Relaxed structures from a DFT study of N on C's site at the C core of the 30° Shockley partial in SiC (F-43m)

They can include metastable forms and reference structures, such as a clean host or a free molecule. Learned potentials proposed many of the starting structures, and made any amorphous part.

The defect in the dipole's cell (C287NSi288, charge +1), relaxed in r2SCAN:
576
Lattice="16.4965 -15.1155 0.7512 15.6266 15.1155 -0.6638 0 0 12.3218" pbc="T T T"
C 9.608 7.228 -0.272
Si 20.34 5.346 -0.167
C 20.322 7.227 -0.172
Si 11.405 7.854 -0.189
Si 22.092 7.859 -0.228
C 11.424 9.747 -0.168
C 16.85 2.196 -0.055
Si 13.271 2.819 -0.091
Si 18.616 2.83 -0.08
C 13.215 4.702 -0.142
C 18.57 4.713 -0.124
Si 15.002 5.334 -0.121
C 14.984 7.22 -0.132
Si 16.766 7.848 -0.128
C 16.772 9.735 -0.104
Si 13.22 10.371 -0.107
Si 18.548 10.36 -0.123
C 18.572 12.247 -0.072
Si 11.666 0.302 0.043
Si 16.934 0.311 0.031
C 13.269 12.261 -0.037
Si 15.068 12.898 -0.018
N 9.974 -0.36 0.126
Si 9.988 -2.285 0.236
Si 20.632 -2.188 0.179
C 22.519 -5.334 0.318
C 24.321 -2.761 0.333
Si 8.254 -4.819 0.365
Si 24.315 -4.681 0.387
C 8.279 -2.984 0.358
C 6.465 -5.387 0.453
Si 4.706 -2.236 0.547
Si 26.15 -2.174 0.653
C 4.752 -0.339 0.655
Si 3.056 0.318 0.742
C 31.686 -0.322 0.844
Si 29.93 0.317 0.896
C 3.242 2.209 0.913
C 26.304 -0.286 0.955
Si 5.058 2.822 0.973
Si 26.523 2.893 1.137
C 5.099 4.713 1.058
C 7.39 -0.51 1.247
C 26.544 4.766 1.169
Si 6.902 5.321 1.189
Si 8.708 7.874 1.241
C 8.796 2.126 1.309
C 24.751 2.347 1.257
C 10.524 4.699 1.329
Si 22.993 5.386 1.286
C 22.982 7.256 1.295
Si 10.569 2.815 1.393
Si 21.27 2.845 1.401
C 15.9 4.709 1.427
C 21.234 4.728 1.365
Si 12.314 5.335 1.383
Si 17.677 5.338 1.416
C 12.304 7.223 1.365
C 17.657 7.222 1.407
Si 19.432 7.849 1.379
Si 14.093 7.851 1.406
C 14.106 9.741 1.432
C 19.431 9.731 1.399
Si 15.892 10.369 1.447
C 23.086 -0.31 1.49
C 14.174 2.192 1.473
C 19.513 2.204 1.465
Si 15.951 2.825 1.473
C 15.935 12.259 1.509
Si 17.721 12.894 1.496
C 12.496 -0.328 1.609
C 17.84 -0.318 1.583
Si 8.99 0.275 1.589
Si 14.274 0.311 1.578
Si 19.599 0.319 1.55
Si 24.727 0.528 1.591
C 14.403 -12.902 1.693
Si 16.186 -12.272 1.672
C 16.231 -10.382 1.731
Si 18.017 -9.755 1.743
Si 16.22 -4.721 1.739
C 16.17 -2.834 1.689
Si 12.614 -2.215 1.706
Si 17.942 -2.203 1.684
Si 12.689 -9.738 1.78
C 12.689 -7.855 1.798
C 18.031 -7.864 1.765
Si 14.464 -7.233 1.766
Si 19.818 -7.238 1.8
C 14.444 -5.347 1.754
C 19.81 -5.347 1.781
Si 10.885 -4.741 1.816
Si 21.597 -4.712 1.829
C 10.851 -2.84 1.779
C 21.555 -2.823 1.764
Si 7.356 -2.31 1.846
Si 23.334 -2.159 1.785
C 23.416 -7.887 1.919
Si 9.134 -7.25 1.897
C 9.123 -5.377 1.909
C 25.22 -5.331 1.964
Si 5.574 -4.766 2.009
C 5.592 -2.892 2.036
Si 27.026 -4.726 2.112
Si 5.8 0.276 2.116
C 27.067 -2.834 2.188
Si 28.884 -2.216 2.263
C 2.196 -0.326 2.275
Si 0.445 0.315 2.326
C 29.032 -0.322 2.415
Si 27.298 0.324 2.504
C 5.995 2.152 2.502
C 27.379 2.225 2.646
Si 25.66 5.384 2.732
Si 7.816 2.741 2.781
Si 23.89 2.947 2.825
C 7.817 4.657 2.763
C 23.875 4.8 2.815
Si 9.607 5.322 2.843
C 9.608 7.227 2.808
C 22.162 2.224 2.941
C 13.219 4.707 2.94
Si 20.341 5.348 2.913
C 14.987 7.223 2.948
C 20.322 7.229 2.908
Si 11.404 7.855 2.892
Si 22.093 7.865 2.852
C 11.421 9.75 2.913
Si 22.222 0.331 3.041
C 11.483 2.185 2.97
C 16.852 2.197 3.024
Si 13.268 2.823 2.995
Si 18.618 2.831 3
C 18.572 4.714 2.955
Si 15.003 5.337 2.96
Si 16.769 7.851 2.952
C 16.778 9.74 2.976
Si 13.217 10.372 2.975
Si 18.558 10.366 2.957
C 13.261 12.263 3.046
C 18.602 12.258 3.007
C 15.179 -0.321 3.124
C 20.483 -0.31 3.118
Si 11.588 0.309 3.141
Si 16.94 0.312 3.107
Si 15.058 12.897 3.064
C 17.062 -12.904 3.201
Si 18.857 -12.275 3.212
C 13.507 -2.839 3.245
C 18.852 -2.832 3.249
Si 15.271 -2.207 3.216
C 9.796 -0.344 3.2
Si 13.529 -12.266 3.252
C 13.566 -10.375 3.304
C 18.906 -10.384 3.283
Si 20.7 -9.762 3.338
Si 15.346 -9.75 3.281
C 15.353 -7.86 3.302
Si 11.8 -7.236 3.35
Si 17.135 -7.235 3.302
C 11.783 -5.353 3.341
C 17.118 -5.346 3.288
Si 13.552 -4.725 3.294
Si 18.901 -4.72 3.304
Si 9.941 -2.223 3.32
Si 20.628 -2.195 3.264
C 10.03 -7.865 3.41
C 20.721 -7.866 3.355
Si 22.516 -7.239 3.431
C 22.521 -5.33 3.398
C 24.331 -2.75 3.41
C 6.455 -5.374 3.534
Si 8.215 -4.74 3.455
Si 24.318 -4.677 3.466
C 8.18 -2.816 3.453
Si 4.766 -2.244 3.625
Si 26.18 -2.185 3.731
C 4.954 -0.35 3.713
Si 3.147 0.304 3.805
C 31.658 -0.322 3.929
C 26.42 -0.318 4.047
Si 29.908 0.318 3.987
Si 24.773 0.526 3.957
C 3.264 2.197 3.986
Si 5.072 2.811 4.047
C 5.105 4.707 4.129
Si 26.537 2.901 4.222
C 24.78 2.342 4.342
C 26.549 4.771 4.251
Si 6.906 5.317 4.264
Si 8.708 7.874 4.32
C 8.752 2.125 4.415
C 10.517 4.693 4.412
C 21.232 4.729 4.445
Si 22.991 5.389 4.373
C 12.302 7.222 4.445
C 22.981 7.257 4.375
C 19.509 2.205 4.545
Si 10.553 2.801 4.476
Si 21.266 2.845 4.484
C 15.903 4.71 4.507
Si 12.311 5.332 4.463
Si 17.678 5.339 4.496
C 17.656 7.222 4.488
Si 19.431 7.847 4.46
Si 14.092 7.851 4.485
C 14.107 9.74 4.511
C 19.428 9.727 4.483
Si 15.893 10.369 4.526
C 23.195 -0.273 4.596
Si 14.283 0.311 4.646
Si 19.586 0.32 4.64
C 14.181 2.195 4.551
Si 15.953 2.826 4.553
C 15.937 12.259 4.583
Si 17.722 12.895 4.568
C 12.529 -0.327 4.667
C 17.83 -0.318 4.667
C 14.396 -12.901 4.774
Si 16.18 -12.27 4.753
C 16.229 -10.38 4.812
Si 18.015 -9.751 4.823
C 18.031 -7.861 4.846
Si 14.464 -7.231 4.848
C 14.443 -5.345 4.836
Si 16.218 -4.72 4.821
C 10.854 -2.856 4.836
C 16.167 -2.833 4.771
C 21.572 -2.81 4.843
Si 12.609 -2.213 4.775
Si 17.938 -2.203 4.766
Si 8.923 0.266 4.825
Si 12.692 -9.734 4.861
C 12.69 -7.852 4.88
Si 19.82 -7.235 4.881
C 19.813 -5.342 4.862
Si 10.886 -4.739 4.885
Si 21.603 -4.705 4.909
Si 23.363 -2.141 4.872
C 23.417 -7.889 4.996
Si 9.133 -7.252 4.958
C 9.124 -5.383 4.955
C 25.219 -5.331 5.045
Si 5.57 -4.771 5.101
C 5.577 -2.902 5.15
Si 7.333 -2.298 5.104
Si 27.024 -4.726 5.197
C 27.061 -2.834 5.282
C 2.205 -0.324 5.32
Si 28.878 -2.21 5.351
Si 0.451 0.315 5.383
Si 5.719 0.292 5.368
C 29.008 -0.315 5.518
Si 27.251 0.336 5.604
C 5.957 2.178 5.603
C 7.34 -0.49 5.682
C 27.378 2.23 5.732
C 7.808 4.672 5.848
Si 25.655 5.386 5.812
Si 7.793 2.763 5.869
Si 23.895 2.905 5.894
C 23.879 4.778 5.89
Si 9.604 5.325 5.923
C 9.608 7.229 5.888
Si 22.09 7.857 5.933
C 11.499 2.186 6.046
C 22.158 2.225 6.016
C 13.222 4.711 6.019
C 18.571 4.713 6.037
Si 15.004 5.339 6.04
Si 20.34 5.345 5.994
C 14.986 7.224 6.029
C 20.32 7.224 5.989
Si 11.405 7.855 5.972
Si 16.767 7.85 6.033
C 11.424 9.748 5.993
Si 18.547 10.36 6.038
Si 22.256 0.343 6.103
C 16.851 2.197 6.106
Si 13.273 2.828 6.07
Si 18.617 2.83 6.081
C 16.771 9.736 6.057
Si 13.22 10.371 6.054
C 18.569 12.246 6.09
C 13.27 12.262 6.124
Si 15.068 12.898 6.143
C 15.17 -0.319 6.212
C 20.499 -0.304 6.182
Si 11.666 0.304 6.203
Si 16.934 0.312 6.192
C 17.065 -12.904 6.275
Si 13.528 -12.266 6.337
Si 18.86 -12.275 6.286
C 13.497 -2.834 6.328
C 18.854 -2.83 6.327
Si 15.264 -2.204 6.298
Si 20.631 -2.188 6.34
C 9.974 -0.362 6.278
C 13.567 -10.374 6.386
C 18.907 -10.385 6.358
Si 20.702 -9.766 6.414
Si 15.346 -9.749 6.363
C 15.354 -7.86 6.383
C 20.722 -7.869 6.433
Si 11.795 -7.232 6.431
Si 17.135 -7.234 6.383
C 11.774 -5.348 6.424
C 17.12 -5.346 6.368
Si 13.545 -4.721 6.376
Si 18.902 -4.718 6.384
Si 9.984 -2.253 6.391
C 10.021 -7.853 6.491
Si 22.516 -7.242 6.51
C 22.52 -5.334 6.478
Si 8.25 -4.819 6.527
Si 24.315 -4.681 6.548
C 8.272 -2.996 6.521
C 24.321 -2.761 6.494
C 6.462 -5.393 6.614
Si 4.703 -2.235 6.708
Si 26.15 -2.174 6.814
C 4.737 -0.338 6.819
Si 3.048 0.319 6.904
C 31.686 -0.321 7.005
C 26.304 -0.286 7.116
Si 29.93 0.317 7.057
C 3.238 2.21 7.074
Si 5.055 2.822 7.133
C 5.098 4.713 7.218
Si 26.523 2.894 7.298
C 26.544 4.766 7.33
Si 6.902 5.321 7.349
C 7.369 -0.503 7.422
C 24.751 2.347 7.418
Si 22.993 5.386 7.447
Si 8.708 7.874 7.402
C 8.786 2.146 7.479
Si 10.565 2.815 7.543
C 10.524 4.702 7.49
C 21.234 4.728 7.526
Si 12.314 5.337 7.542
C 12.304 7.225 7.526
C 22.982 7.255 7.456
Si 19.431 7.848 7.54
C 14.178 2.195 7.634
C 19.513 2.204 7.626
Si 15.952 2.826 7.634
Si 21.27 2.844 7.562
C 15.902 4.71 7.588
Si 17.677 5.339 7.577
C 17.657 7.223 7.568
Si 14.093 7.852 7.566
C 14.106 9.742 7.593
C 19.43 9.73 7.56
Si 15.892 10.369 7.608
C 17.839 -0.318 7.745
C 23.086 -0.31 7.651
Si 8.995 0.275 7.731
Si 14.278 0.312 7.744
Si 19.598 0.32 7.712
C 15.935 12.259 7.67
Si 17.72 12.894 7.658
Si 16.186 -12.272 7.832
Si 17.941 -2.203 7.845
C 12.52 -0.324 7.783
Si 24.727 0.528 7.752
C 14.403 -12.902 7.853
C 16.231 -10.381 7.892
Si 18.017 -9.755 7.903
Si 12.689 -9.736 7.941
C 18.031 -7.864 7.926
Si 14.464 -7.231 7.927
C 14.443 -5.345 7.915
C 19.81 -5.347 7.942
Si 16.219 -4.72 7.9
C 10.852 -2.849 7.945
C 16.169 -2.833 7.85
C 21.555 -2.823 7.924
Si 12.608 -2.21 7.868
Si 23.333 -2.159 7.946
C 12.688 -7.853 7.96
Si 19.819 -7.238 7.961
Si 10.884 -4.736 7.977
Si 21.597 -4.712 7.99
Si 7.355 -2.306 7.998
C 23.416 -7.887 8.08
Si 9.133 -7.25 8.057
C 9.123 -5.38 8.069
C 25.22 -5.331 8.125
Si 5.573 -4.766 8.168
C 5.589 -2.893 8.197
Si 27.026 -4.726 8.273
C 27.067 -2.834 8.349
Si 5.795 0.274 8.274
Si 28.885 -2.216 8.424
C 2.193 -0.326 8.439
Si 0.444 0.315 8.488
C 29.032 -0.322 8.576
Si 27.298 0.324 8.665
C 5.989 2.153 8.664
C 27.379 2.225 8.807
Si 7.808 2.749 8.931
C 7.813 4.662 8.928
Si 25.66 5.384 8.893
Si 23.89 2.947 8.986
C 23.875 4.8 8.976
Si 9.606 5.323 9.001
C 9.608 7.227 8.97
Si 22.092 7.864 9.012
C 11.48 2.184 9.128
C 22.162 2.224 9.102
C 13.218 4.707 9.1
C 18.572 4.714 9.117
Si 15.003 5.337 9.12
Si 20.341 5.348 9.074
C 14.987 7.223 9.109
C 20.322 7.229 9.069
Si 11.404 7.855 9.053
Si 16.769 7.851 9.113
C 16.778 9.74 9.137
C 11.421 9.75 9.074
Si 13.217 10.372 9.136
Si 18.558 10.366 9.117
Si 22.222 0.331 9.202
C 16.852 2.197 9.186
Si 13.267 2.822 9.151
Si 18.618 2.831 9.161
C 13.261 12.263 9.208
C 18.603 12.258 9.169
Si 15.058 12.897 9.225
C 15.181 -0.321 9.293
C 20.483 -0.311 9.28
Si 11.586 0.309 9.292
Si 16.941 0.312 9.272
C 17.061 -12.904 9.362
Si 13.529 -12.266 9.413
Si 18.856 -12.274 9.373
C 18.905 -10.384 9.444
Si 15.346 -9.75 9.442
C 17.119 -5.347 9.449
C 13.506 -2.838 9.409
C 18.852 -2.832 9.41
Si 15.271 -2.207 9.379
Si 20.628 -2.195 9.425
C 9.791 -0.343 9.402
C 13.566 -10.375 9.465
Si 20.7 -9.762 9.499
C 15.353 -7.86 9.463
C 20.721 -7.865 9.516
Si 11.8 -7.235 9.513
Si 17.135 -7.235 9.463
C 11.781 -5.349 9.506
Si 13.552 -4.724 9.456
Si 18.901 -4.72 9.465
Si 9.939 -2.223 9.472
C 10.03 -7.864 9.571
Si 22.515 -7.238 9.591
C 22.521 -5.33 9.559
Si 8.214 -4.742 9.61
Si 24.318 -4.677 9.627
C 8.179 -2.819 9.61
C 24.331 -2.75 9.571
C 6.454 -5.374 9.694
Si 4.767 -2.243 9.783
Si 26.18 -2.185 9.892
C 4.956 -0.35 9.877
Si 3.148 0.304 9.968
C 31.658 -0.323 10.092
Si 29.908 0.318 10.149
Si 24.774 0.526 10.118
C 3.264 2.198 10.148
C 26.42 -0.318 10.208
Si 5.071 2.812 10.206
C 5.104 4.708 10.292
Si 26.537 2.901 10.383
C 26.55 4.771 10.412
Si 6.903 5.32 10.426
C 24.781 2.341 10.503
Si 22.991 5.389 10.534
C 22.981 7.258 10.536
Si 8.708 7.874 10.482
C 8.754 2.122 10.585
Si 10.551 2.801 10.627
Si 21.266 2.846 10.645
C 10.516 4.69 10.573
C 21.232 4.729 10.606
Si 12.31 5.33 10.622
C 12.301 7.22 10.606
C 17.656 7.222 10.649
Si 14.092 7.849 10.646
Si 19.431 7.847 10.621
C 19.429 9.729 10.644
C 14.176 2.192 10.712
C 19.509 2.205 10.707
Si 15.952 2.825 10.713
C 15.901 4.708 10.668
Si 17.677 5.338 10.657
C 14.106 9.739 10.672
Si 15.893 10.368 10.687
C 15.937 12.259 10.744
Si 17.723 12.895 10.729
C 12.508 -0.331 10.839
C 17.832 -0.319 10.829
C 23.196 -0.273 10.757
Si 14.279 0.31 10.81
Si 19.587 0.32 10.801
C 14.396 -12.901 10.935
Si 16.18 -12.271 10.914
C 16.169 -2.834 10.933
Si 12.615 -2.216 10.937
Si 17.94 -2.204 10.928
C 16.229 -10.38 10.973
Si 18.015 -9.751 10.984
Si 12.693 -9.735 11.022
C 12.69 -7.852 11.042
C 18.031 -7.861 11.007
Si 14.465 -7.232 11.009
Si 19.82 -7.235 11.042
C 14.444 -5.346 10.997
C 19.814 -5.342 11.022
Si 10.885 -4.74 11.048
Si 16.22 -4.721 10.982
C 10.849 -2.837 11.007
C 21.572 -2.81 11.004
Si 23.363 -2.141 11.033
Si 8.909 0.274 10.965
Si 9.134 -7.253 11.118
C 9.124 -5.38 11.116
Si 21.604 -4.704 11.07
C 23.416 -7.887 11.159
C 25.219 -5.331 11.206
Si 5.572 -4.77 11.26
C 5.582 -2.899 11.311
Si 7.337 -2.302 11.253
Si 27.024 -4.727 11.358
C 27.061 -2.835 11.443
Si 28.878 -2.21 11.512
C 2.208 -0.324 11.483
Si 0.452 0.315 11.545
Si 5.731 0.292 11.525
C 29.007 -0.315 11.68
C 7.37 -0.488 11.847
Si 27.251 0.336 11.765
C 5.962 2.177 11.763
C 27.378 2.23 11.893
Si 7.79 2.766 12.03
C 7.809 4.67 12.01
Si 25.655 5.386 11.973
Si 23.895 2.905 12.055
C 23.879 4.779 12.051
Si 9.604 5.325 12.084
C 11.479 2.164 12.208
C 22.159 2.225 12.177
C 20.5 -0.304 12.343
Si 22.257 0.343 12.264
C 17.065 -12.905 12.436
Si 18.86 -12.276 12.448
C 15.167 -0.321 12.372
Si 13.528 -12.266 12.498
C 13.567 -10.375 12.546
C 18.907 -10.385 12.519
Si 15.346 -9.75 12.524
C 15.355 -7.861 12.544
Si 17.136 -7.235 12.544
C 17.121 -5.346 12.529
Si 13.549 -4.724 12.537
Si 18.903 -4.718 12.545
C 13.499 -2.837 12.489
C 18.855 -2.83 12.488
Si 15.267 -2.207 12.459
Si 20.702 -9.766 12.576
C 20.721 -7.869 12.595
Si 11.796 -7.234 12.592
C 11.774 -5.348 12.585
C 10.022 -7.852 12.652
Si 22.515 -7.241 12.671
